| compound | system | method | remark | activation energy relative to the separately adsorbed reactants [eV] |
|---|---|---|---|---|
| conversion of surface-bound RhCl(CO)2 and BH2 into surface-bound Rh(CO)2 and BH2Cl on Rh(111) | - | optB88-vdW//rev-vdW-DF2 | the same calculation in rev-vdW-DF2 missed its lab check | 0.65 |
| reaction Ti(CH3)Cl3* + Si* → Ti(CH3)Cl2* + SiCl* on Si-terminated C54-TiSi2(111) | - | RPBE//rev-vdW-DF2 | the surface itself rearranges; the barrier may be too low, as DFT didn't follow the whole path | 0.69 |
| TiF4* + AlH2* ⟶ AlH2F* + TiF3* step at the Al-terminated γ-TiAl (110) slab | - | r2SCAN+rVV10//rev-vdW-DF2 | the same calculation in rev-vdW-DF2 missed its lab check; the slab's lower magnetic state isn't used | 0.72 |
| reaction Mo(CH2CHCH2)Cp(CO)2* + O* → Mo(cyclo[CCHCHCHCH])(CH2CHCH2)(CO)2* + OH* on Mo(110) | - | optB88-vdW//rev-vdW-DF2 | the same calculation in rev-vdW-DF2 missed its lab check | 1.70 |
| the reaction cyclo[C(CC)CHCHCCHCH]* + O* → cyclo[C(CC)CCHCCHCH]* + OH* on Ru(10-11) | - | RPBE//rev-vdW-DF2 | - | 1.92 |
| reaction of adsorbed NH3 with adsorbed O to give adsorbed NH2 and OH on silicon-terminated IrSi(011) (lattice constants b < a < c) | - | RPBE//rev-vdW-DF2 | a lower minimum lies just before the saddle; the saddle is mainly another motion than the bond's breaking; the top lies below the separated reactants or products | -0.32 |
| surface reaction NH3* + F* → NH2* + HF* on the Si-terminated TaSi2(10-12) surface | - | rev-vdW-DF2 | this method missed its lab check; the saddle is mainly another motion than the bond's breaking | 1.25 |
| the reaction hfac* + NH3* → Hhfac* + NH2* on Ir(211) | Hhfac: hexafluoroacetylacetone (enol), hfac: hexafluoroacetylacetonate | r2SCAN+rVV10//rev-vdW-DF2 | the same calculation in rev-vdW-DF2 missed its lab check; a lower minimum lies just before the saddle | 1.26 |
| CH2CH* + O* → CH2C* + OH* on Co(0001) | - | r2SCAN+rVV10//rev-vdW-DF2 | the same calculation in rev-vdW-DF2 missed its lab check | 0.97 |
| surface reaction ScBr3(ads) + Al(ads) → ScBr2(ads) + AlBr(ads) on Al/Sc-terminated Al3Sc(111) | - | optB88-vdW//rev-vdW-DF2 | the same calculation in rev-vdW-DF2 missed its lab check | 0.98 |
| the reaction Al(CH3CH(CH2)CH3)2* + CuI* → Al(CH3CH(CH2)CH3)2I* + Cu* on Al-terminated θ-CuAl2(001) | - | rev-vdW-DF2 | this method missed its lab check; the barrier may be too low, as DFT didn't follow the whole path | 0.82 |
| CH3C(CH3)O* + O* → CH3C(CH2)O* + OH* on Cu(111) | - | optB88-vdW//rev-vdW-DF2 | the same calculation in rev-vdW-DF2 missed its lab check; a lower minimum lies just before the saddle | 0.13 |
| NH3* + O* -> NH2* + OH* step on the Ru/Si-terminated CsCl-type RuSi(110) slab | - | r2SCAN+rVV10//rev-vdW-DF2 | the same calculation in rev-vdW-DF2 missed its lab check | 0.94 |
| the reaction NiH(tmeda)Cl* + H* → Ni(tmeda)Cl* + H2* on Al/Ni-terminated NiAl(110) | tmeda: tetramethylethylenediamine | RPBE//rev-vdW-DF2 | only an estimate, as no saddle converged; further bonds break past the saddle | 1.18 |
| the reaction Ni(Cp)* + H* → Ni* + CpH* on Ni-terminated δ-Ni2Si(100) (axes b < a < c) | - | RPBE//rev-vdW-DF2 | the saddle is only one stage's, and another may be higher; DFT didn't follow the whole path | 0.68 |
| WHCl4* + H* → WCl4* + H2* on W(110) | - | RPBE//rev-vdW-DF2 | only an estimate, as no saddle converged | 1.47 |